At the optB86b-vdW level, VTaC2 [P4/mmm] shows a second-order elastic constant C13 of 116.0 GPa, a second-order elastic constant C33 of 718.1 GPa and a second-order elastic constant C44 of 179.1 GPa. At the DFT (LDA) level, hexagonal phosphorus triiodide (PI3) [P63] shows a second-order elastic constant C13 of 16.06 GPa, a second-order elastic constant C33 of 34.65 GPa, a second-order elastic constant C44 of 15.72 GPa and a ν_VRH of 0.251. At the GFN1-xTB (tight binding) level, tetragonal B2NP [P-4m2] shows a second-order elastic constant C13 of 135.2 GPa, a second-order elastic constant C33 of 456.6 GPa and a second-order elastic constant C44 of 220.5 GPa. According to DFT-PBE, Al3PAsSb [P3m1] has a second-order elastic constant C13 of 32.12 GPa, a second-order elastic constant C33 of 130.5 GPa, a second-order elastic constant C44 of 32.27 GPa, a ν_VRH of 0.256, a hardness (Vickers, empirical estimate) of 5.574 GPa and a polycrystalline longitudinal elastic wave velocity vl of 5.702 km s⁻¹. According to DFT-PBE, hexagonal tungsten carbide (WC) [P63mc] has a second-order elastic constant C13 of 218.2 GPa, a second-order elastic constant C33 of 566.9 GPa and a second-order elastic constant C44 of 37.77 GPa. According to DFT (LDA), hexagonal Bi2Hg [P6/mmm] has a second-order elastic constant C13 of 27.75 GPa, a second-order elastic constant C33 of 119.2 GPa, a second-order elastic constant C44 of 9.88 GPa, a ν_VRH of 0.384, a polycrystalline longitudinal elastic wave velocity vl of 2.484 km s⁻¹ and a vt (polycrystal) of 1.080 km s⁻¹. At the DFT-PBEsol level, BeZnSeTe [P3m1] shows a second-order elastic constant C13 of 32.37 GPa, a second-order elastic constant C33 of 134.8 GPa, a second-order elastic constant C44 of 26.97 GPa, a ν_VRH of 0.279, a polycrystalline longitudinal elastic wave velocity vl of 4.405 km s⁻¹ and a vt (polycrystal) of 2.440 km s⁻¹. According to DFT-PBE, BeZn3S4 [P3m1] has a second-order elastic constant C13 of 48.79 GPa, a second-order elastic constant C33 of 156.1 GPa and a second-order elastic constant C44 of 33.78 GPa. According to DFT-PBE, tetragonal Al2Co2Ti [I4/mmm] has a second-order elastic constant C13 of 129.6 GPa, a second-order elastic constant C33 of 164.7 GPa, a second-order elastic constant C44 of 124.6 GPa, a largest single-site spin moment (m_max) of 1.328 Bohr magnetons, a ν_VRH of 0.293 and a polycrystalline longitudinal elastic wave velocity vl of 6.516 km s⁻¹. According to DFT-PBEsol, hexagonal ZnLi6S4 [P63mc] has a second-order elastic constant C13 of 21.22 GPa, a second-order elastic constant C33 of 76.05 GPa, a second-order elastic constant C44 of 15.34 GPa, a ν_VRH of 0.351, a polycrystalline longitudinal elastic wave velocity vl of 5.162 km s⁻¹ and a vt (polycrystal) of 2.470 km s⁻¹. At the PBEsol+D3(BJ) level, tetragonal GaAlAg2Se4 [I-4] shows a second-order elastic constant C13 of 59.24 GPa, a second-order elastic constant C33 of 74.99 GPa and a second-order elastic constant C44 of 9.15 GPa. According to GFN1-xTB (tight binding), trigonal SnSi4C5 [P3m1] has a second-order elastic constant C13 of 81.97 GPa, a second-order elastic constant C33 of 422.6 GPa, a second-order elastic constant C44 of 92.20 GPa, a ν_VRH of 0.247, a hardness (Vickers, empirical estimate) of 18.33 GPa and a polycrystalline longitudinal elastic wave velocity vl of 9.334 km s⁻¹.